r²SCAN on HSE06 geometries gives the complex formed by Sc substituting for Hf and interstitial H in monoclinic HfO2 [P21/c] (charge state -1, total spin 1/2, approximate point group C1) (remark: this charge is never the stable one) a combined contribution of all hydrogen atoms to the net spin magnetisation of 0.17 electrons, a combined contribution of all hafnium atoms to the net spin magnetisation of 0.49 electrons, a combined contribution of all oxygen atoms to the net spin magnetisation of 0.32 electrons and a combined contribution of all scandium atoms to the net spin magnetisation of 0.02 electrons.

HSE06 gives the complex formed by Mg substituting for Ga and Mg substituting for Ga in beta-Ga2O3 (charge +1, spin 3/2, on the Ga site with 6 O at a mean 2.00 Å and the Ga site with 6 O at a mean 2.00 Å, about C1 symmetry, nucleus: Mg with 6 O at 2.01 to 2.15 Å, part of the defect, 3.58 Å from the atom with the most spin) (remark: the isotropic part lacks core polarization) a ²⁵Mg principal hyperfine coupling constant of smallest magnitude of 0.46 MHz, a ²⁵Mg principal hyperfine coupling constant of intermediate magnitude of 0.61 MHz and a ²⁵Mg HFC principal component Aii (largest in magnitude) of 0.70 MHz.

r²SCAN on r²SCAN+rVV10 geometries predicts that one Xe atom in amorphous H12Si108 (a-Si:H, 10 at.% H) (at one cell's bottleneck, in a ring of 11 Si atoms, centred 2.19 Å from the nearest atom of the undisturbed glass, closest contact Xe to Si 2.90 Å) (remark: not checked against measurements; a learned potential made the glass; bonds of the glass change; a lower path may be missing) has a bottleneck energy of the easiest permeation path through the glass, relative to the permeant in vacuum of 6.58 eV and a diffusion barrier (highest point on the lowest-barrier path through the glass, relative to the lowest-energy site) of 6.21 eV.

r²SCAN+rVV10 predicts that the reaction Zr(acnac)2* + 2 F* → ZrF2(acnac)2(g) (acnac = 4-iminopent-2-en-2-olate) at the added Zr atom (originally bonded to 6 F) on (100) surface of β-ZrF4 with one ZrF4 unit added (1.54 nm^2 surface supercell) (remark: not checked against measurements) has an energy to desorb the etch product of 3.27 eV.

PBEsol predicts that Mo_Au at the 60° 1/2⟨110⟩ dislocation in Au [Fm-3m] (b = 1/2⟨110⟩, line direction ⟨110⟩, slip plane (111), defect spacing of 8.7 Å along the line) has a dNN(Mo) at the dislocation core of 2.75 Å, a q_Löwdin(Mo) at the dislocation core of -0.17 e, a separation between the most favourable binding site and the centre of the dislocation core of 1.3 Å and an excess Voronoi volume of the lowest-energy site, evaluated in the undecorated dislocation core of -0.9 %.

LAK on r²SCAN geometries gives an In atom (bonded to 6 O; 2.76 Å from the defect) at interstitial H (charge -1; as a hydroxyl; nearest metals In at 2.6 Å, Zn at 2.6 Å, Zn at 2.6 Å, In at 2.7 Å and In at 2.8 Å) in amorphous In-Ga-Zn-O (In:Ga:Zn = 2:1:2) (remark: such values missed their lab check, which had only other elements; a learned potential made the glass; it may ionize in a larger cell; metals trap two of the electrons, and in HSE06 such forms are almost never as stable as charge +1) a C_Q (e²qQ/h) of ¹¹⁵In of 198 MHz.

rev-vdW-DF2 predicts that the conversion of adsorbed Hf(NH3)F2 to adsorbed Hf(NH2)(HF)F on the Hf/N-terminated HfN(100) surface (remark: this method missed its lab check; the path's real top is probably higher; probably too high; only an estimate, as no saddle converged) has an Ea from the adsorbed reactant of 2.59 eV.

HSE06 gives interstitial Pd in 2H-MoSe2 a nearest-neighbour distance dNN of Pd (neighbour: Se), charge 0 of 2.33 Å.

HISS gives Cd on Ti's site in tetragonal SrTiO3 [I4/mcm] (net spin 1 μB at charge +1 and 0 μB at charge 0, in a metastable form at charge 0) (remark: depends on the cell's size; may include a distortion of the host itself; from an extrapolated curve; such barriers missed their lab check, and real ones can be far lower) a Marcus-theory energy barrier to electron capture, initial charge +1 of 0.46 eV, a classical hole-capture energy barrier from the crossing of the configuration-coordinate curves, initial charge 0 of 0.08 eV and a non-radiative hole-capture barrier by Marcus theory, starting from charge state 0 of 0.09 eV.

LAK on r²SCAN geometries gives the P-4m2 phase of InAlP2 with germanium substituted for 3.12% of its indium atoms (3.4×10²⁰ dopants per cm³) (ordered alloy, periodically repeated neutral dopants, lattice constants fixed at the undoped r2SCAN values, no SOC) (remark: not checked against measurements) a folding-corrected conduction band slope dE/dk relative to the undoped band's, at the energy one electron per dopant would fill up to of 0.99, a spectral weight of the unfolded conduction band at the hypothetical EF for n = N_dopant of 86 %, a fraction of conduction-band weight on germanium at the level one electron per dopant would fill to of 5.0 % and a fraction of the conduction band on the replaced host atom prior to doping, at the filling level for one electron per dopant of 1.3 %.

HISS gives the complex formed by Ti substituting for Si and interstitial H in β-Si3N4 (total magnetization (μB): 0 for q = -1, 1 for q = -2) (remark: such values missed their lab check) a PL FWHM (0 K, electron capture, initial charge -1) of 0.62 eV and an emission linewidth at 0 K for hole capture by the -2 charge state of 0.61 eV.

LDA predicts that layered hexagonal (held flat) BeO with Mg on 4.17% of the cation sites (stress-free, one quasi-random Be46Mg2O48 cell) (remark: not checked against measurements) has an energy relative to the wurtzite phase of 321.4 meV per formula unit.

r²SCAN+rVV10 gives Mg-doped wurtzite ZnS with Mg on 25% of cation sites (cell relaxed to zero stress, single Zn36Mg12S48 SQS, all units switched together via the layered hexagonal phase) (remark: not checked against measurements) a polarization reversal barrier of 277.3 meV per formula unit and an energy of the polarization-reversed state with respect to the starting state, for a fixed dopant arrangement of 0.1 meV per formula unit.

PBEsol on r²SCAN+rVV10 geometries predicts that a capacitor at V = 0 (film: wurtzite ZnO (0001), both electrodes: HfN (111) with Hf termination) (film with 8 cation planes, rocksalt HfN coherently strained to it, no domain walls) (remark: the same calculation in HSE06 missed its lab check; an interface reacted; sensitive to the k-mesh; a band edge is near the Fermi level in r2SCAN+rVV10, so carriers may spill into the film) has a Φn (P pointing away from the interface) of -0.41 eV, an electron barrier height for polarization directed toward the interface of -0.57 eV, a Φp (P pointing away from the interface) of 1.12 eV and a hole barrier Φh at the interface with positive bound polarization charge of 1.28 eV.

harmonic transition-state theory on rev-vdW-DF2 predicts that the reaction Mo((CH3)3CN)2Cl2* → Mo(CH3C(CH2)(CH3)N)((CH3)3CN)Cl2* + H* on Mo(110) precovered with 6.8 Cl per nm² (cell cross-section 1.75 nm^2) (remark: this method missed its lab check on clean surfaces' barriers; a ligand has nearly left the adsorbed molecule; may be too fast, as any rise to the separated fragments isn't counted) has a log10 of the forward rate constant in s⁻¹ at 200 °C of 3.8, a log10 of the forward rate constant in s⁻¹ at 300 °C of 5.3 and a log10 of the forward rate constant in s⁻¹ at 400 °C of 6.4.

HSE06 gives Zn on Al's site in wurtzite AlN [P63mc] (charge 0, spin 1/2, about C3v symmetry, nucleus: N with 3 Al at 1.85 to 1.89 Å and 1 Zn at 1.97 Å, 3.3 Å from the atom with the most spin, mean of 3 alike) a smallest-magnitude principal value of the ¹⁴N hyperfine tensor of -0.94 MHz, a ¹⁴N principal hyperfine coupling constant (middle by magnitude) of -0.99 MHz, a ¹⁴N hyperfine A-tensor eigenvalue with the largest absolute value of 7.66 MHz and a core-polarization correction to the ¹⁴N Fermi-contact hyperfine coupling of -2.77 MHz.